Calculated properties

## gas-phase reaction Hf(NMe2)4 + NH3 → Hf(NH2)(NMe2)3 + HNMe2
ωB97M(2)//PBE0-D3(BJ) results
remark: not checked against measurements; the barrier from the reactants' complex may be much higher
single-step enthalpy of the transition state relative to separated reactants at 298 K: 9.9 kJ/mol

## gas-phase reaction Ta(NMe2)5 + HF → TaF(NMe2)4 + HNMe2
ωB97M-V//PBE0-D3(BJ) results
remark: not checked against measurements; the reactants first form a complex; the barrier from the reactants' complex may be much higher
single-step enthalpy of the transition state relative to separated reactants at 298 K: -38.2 kJ/mol
one-step Gibbs activation energy at 298 K and 1 bar with respect to the free reactants: 4 kJ/mol
one-step Gibbs activation energy at 500 K and 1 bar with respect to the free reactants: 34 kJ/mol
one-step Gibbs activation energy at 700 K and 1 bar with respect to the free reactants: 64 kJ/mol

## formation of VH(OH)Cl3 from VOCl3 and H2 via gas-phase addition
r2SCAN-D4//ωB97X-D3(BJ) results
remark: not checked against measurements
298 K activation enthalpy for the singlet channel measured from the separated-reactant asymptote: 184.5 kJ/mol

## gas-phase reaction Ru(tmm)(CO)2 + Si(OOH)(OSiH3)3 → RuH(OOSi(OSiH3)3)(tmm)(CO)2, second reactant: a molecular model of a hydroperoxide; surface modeled: silica; tmm: trimethylenemethane
PW6B95-D3(BJ)//ωB97X-D3(BJ) results
remark: not checked against measurements
298 K activation enthalpy for the singlet channel measured from the separated-reactant asymptote: 56.5 kJ/mol

## protonolysis reaction MoF6(g) + HI(g) → MoF5I(g) + HF(g)
r2SCAN-D4//ωB97X-D3(BJ) results
remark: the same calculation in ωB97M-V missed its lab check on activation energies
298 K activation enthalpy for the singlet channel measured from the separated-reactant asymptote: 86.6 kJ/mol

## gas-phase reaction SiMe2Cl2 + HF → SiMe2FCl + HCl
ωB97M(2)//PBE0-D3(BJ) results
remark: not checked against measurements; the barrier from the reactants' complex may be much higher
single-step enthalpy of the transition state relative to separated reactants at 298 K: 113.1 kJ/mol

## gas-phase reaction RuCp2 + NH3 → RuCp(NH2) + CpH
ωB97M-V//PBE0-D3(BJ) results
remark: not checked against measurements; the saddle lies below the separated products; the barrier from the reactants' complex may be much higher
single-step enthalpy of the transition state relative to separated reactants at 298 K: 244.1 kJ/mol
one-step Gibbs activation energy at 298 K and 1 bar with respect to the free reactants: 282 kJ/mol
one-step Gibbs activation energy at 500 K and 1 bar with respect to the free reactants: 308 kJ/mol
one-step Gibbs activation energy at 700 K and 1 bar with respect to the free reactants: 334 kJ/mol

## gas-phase ligand-exchange reaction MoF6 + BH3 → MoHF5 + BH2F
ωB97M-V//ωB97X-D3(BJ) results
remark: not checked against measurements
298 K activation enthalpy for the singlet channel measured from the separated-reactant asymptote: 23.5 kJ/mol

## gas-phase reaction ZnH(NEtMe) → Zn + HNEtMe
ωB97M(2)//PBE0-D3(BJ) results
remark: not checked against measurements
one-step enthalpy of the transition state relative to the reactants at 298 K: 259.5 kJ/mol

## gas-phase reaction MoOCl4 + SiF(OH)(OSiH3)2 → MoO(OSiF(OSiH3)2)Cl3 + HCl, second reactant: a molecular model of a silanol beside a fluoride; surface modeled: silica
ωB97M-V//ωB97X-D3(BJ) results
remark: not checked against measurements
298 K activation enthalpy for the singlet channel measured from the separated-reactant asymptote: 6.6 kJ/mol

## gas-phase ligand-exchange reaction SiCl(CH3)3 + SiH2Cl2 → SiCl2(CH3)2 + SiH2ClCH3
CCSD(T)//ωB97X-D3(BJ) results
remark: not checked against measurements
298 K activation enthalpy for the singlet channel measured from the separated-reactant asymptote: 243.6 kJ/mol

## gas-phase abstraction Ni(tmeda)Cl2 + CH3 → Ni(CH3N(CH2)CH2CH2N(CH3)CH3)Cl2 + CH4, tmeda: tetramethylethylenediamine
r2SCAN-D4//ωB97X-D3(BJ) results
remark: the same calculation in ωB97M-V missed its lab check on activation energies; spin-contaminated
ΔH‡ (298 K, doublet path, vs. separated reactants): 54.8 kJ/mol

## gas-phase reaction Ir(MeCp)(C2H4)2 + NH3 → Ir(NH2)(C2H4)2 + MeCpH
CCSD(T)//PBE0-D3(BJ) results
remark: not checked against measurements; the saddle lies below the separated products; the barrier from the reactants' complex may be much higher
single-step enthalpy of the transition state relative to separated reactants at 298 K: 157.4 kJ/mol

## gas-phase reaction Sn(tBu)(NMe2)3 + HF → Sn(tBu)F(NMe2)2 + HNMe2
PBE0-D3(BJ) results
remark: not checked against measurements; the reactants first form a complex; the barrier from the reactants' complex may be much higher
single-step enthalpy of the transition state relative to separated reactants at 298 K: -64.9 kJ/mol
entropy of activation at 298 K and 1 bar (elementary step, from separated reactants): -156 J/(mol K)

## gas-phase reaction GeH3(NCO) → GeH2 + HNCO
PBE0-D3(BJ) results
remark: not checked against measurements
one-step enthalpy of the transition state relative to the reactants at 298 K: 235.4 kJ/mol
single-step entropy of activation, ΔS‡, at 298 K and 1 bar: 1 J/(mol K)

## gas-phase reaction AlH3 + NH3 → AlH2(NH2) + H2
r2SCAN-D4//PBE0-D3(BJ) results
remark: not checked against measurements; the barrier from the reactants' complex may be much higher
single-step enthalpy of the transition state relative to separated reactants at 298 K: -20.4 kJ/mol

## the gas-phase reaction CH3CH(CH3)OH → CH3CHCH2 + H2O
CCSD(T)//PBE0-D3(BJ) results
remark: the same calculation in ωB97M-V missed its lab check on main-group barriers
Eyring activation enthalpy at 298 K (single step): 271.5 kJ/mol

## gas-phase reaction GaEt3 + HF → GaEt2F + C2H6
PBE0-D3(BJ) results
remark: not checked against measurements; the barrier from the reactants' complex may be much higher
single-step enthalpy of the transition state relative to separated reactants at 298 K: 4.4 kJ/mol
entropy of activation at 298 K and 1 bar (elementary step, from separated reactants): -142 J/(mol K)

## the gas-phase reaction Al(nPr)3 → AlH(nPr)2 + propene
PBE0-D3(BJ) results
remark: the same calculation in ωB97M-V missed its lab check; the saddle lies below the separated products
one-step enthalpy of the transition state relative to the reactants at 298 K: 110.8 kJ/mol
single-step entropy of activation, ΔS‡, at 298 K and 1 bar: 1 J/(mol K)

## the gas-phase reaction W(NEtMe)6 + NH3 → W(NH2)(NEtMe)5 + HNEtMe
ωB97M(2)//PBE0-D3(BJ) results
remark: not checked against measurements; the barrier from the reactants' complex may be much higher
single-step enthalpy of the transition state relative to separated reactants at 298 K: 260.8 kJ/mol

## gas-phase reaction Al(OiPr)3 + H2O → Al(OH)(OiPr)2 + iPrOH
r2SCAN-D4//PBE0-D3(BJ) results
remark: not checked against measurements; the saddle lies below the separated products; the reactants first form a complex; the barrier from the reactants' complex may be much higher
single-step enthalpy of the transition state relative to separated reactants at 298 K: -72.2 kJ/mol

## the gas-phase reaction SiCl3(O2CH) → SiHCl3 + CO2
PBE0-D3(BJ) results
remark: not checked against measurements
one-step enthalpy of the transition state relative to the reactants at 298 K: 221.0 kJ/mol
single-step entropy of activation, ΔS‡, at 298 K and 1 bar: -8 J/(mol K)

## ligand exchange between TaCl5 and SiH3N(CH3)2 to give Ta(N(CH3)2)Cl4 and SiH3Cl in the gas phase
ωB97M-V//ωB97X-D3(BJ) results
remark: not checked against measurements
298 K activation enthalpy for the singlet channel measured from the separated-reactant asymptote: 5.8 kJ/mol

## gas-phase protolysis Rh(cod)Cp + N2H4 → Rh(NH2NH)(cod) + CpH, cod: 1,5-cyclooctadiene
PW6B95-D3(BJ)//ωB97X-D3(BJ) results
remark: the same calculation in ωB97M-V missed its lab check on activation energies; the saddle lies below the separated products
298 K activation enthalpy for the singlet channel measured from the separated-reactant asymptote: 129.5 kJ/mol

## the gas-phase reaction P(NEt2)3 → P(NHEt)(NEt2)2 + C2H4
ωB97M(2)//PBE0-D3(BJ) results
remark: not checked against measurements
one-step enthalpy of the transition state relative to the reactants at 298 K: 284.9 kJ/mol

## gas-phase reaction HfI4 + SiF(OSiH3)3 → HfFI3 + SiI(OSiH3)3, second reactant: a molecular model of a fluoride; surface modeled: silica
ωB97M-V//ωB97X-D3(BJ) results
remark: not checked against measurements; another of the model's groups binds in the highest saddle, which may lie too low
298 K activation enthalpy for the singlet channel measured from the separated-reactant asymptote: 40.6 kJ/mol

## gas-phase reaction Hf(MeCp)2Me(OMe) + HF → Hf(MeCp)MeF(OMe) + MeCpH
PBE0-D3(BJ) results
remark: not checked against measurements; the barrier from the reactants' complex may be much higher
single-step enthalpy of the transition state relative to separated reactants at 298 K: 40.9 kJ/mol
entropy of activation at 298 K and 1 bar (elementary step, from separated reactants): -138 J/(mol K)

## gas-phase reaction SiH3(OMe) → SiH4 + HCHO
r2SCAN-D4//PBE0-D3(BJ) results
remark: not checked against measurements
one-step enthalpy of the transition state relative to the reactants at 298 K: 293.0 kJ/mol

## gas-phase reaction MoH2Cp2 + SiF(OSiH3)3 → MoHCp2F + SiH(OSiH3)3, second reactant: a molecular model of a fluoride; surface modeled: silica
r2SCAN-D4//ωB97X-D3(BJ) results
remark: not checked against measurements
298 K activation enthalpy for the singlet channel measured from the separated-reactant asymptote: 169.5 kJ/mol

## the gas-phase ligand exchange Ni(CH2CHCH2)2 + Zn(C2H5)2 → Ni(CH2CHCH2)(C2H5) + Zn(CH2CHCH2)(C2H5)
ωB97M-V//ωB97X-D3(BJ) results
remark: not checked against measurements; the saddle lies below the separated products
298 K activation enthalpy for the singlet channel measured from the separated-reactant asymptote: 12.1 kJ/mol

## the gas-phase reaction WF4 + SiH4 → WHF3 + SiH3F
PBE0-D3(BJ) results
remark: not checked against measurements; the products need a change of spin; oxidative addition wasn't searched
single-step enthalpy of the transition state relative to separated reactants at 298 K: 44.1 kJ/mol
entropy of activation at 298 K and 1 bar (elementary step, from separated reactants): -136 J/(mol K)

## the gas-phase reaction Nb(OtBu)5 + NH3 → Nb(NH2)(OtBu)4 + tBuOH
ωB97M(2)//PBE0-D3(BJ) results
remark: not checked against measurements; the saddle lies below the separated products; the barrier from the reactants' complex may be much higher
single-step enthalpy of the transition state relative to separated reactants at 298 K: 17.9 kJ/mol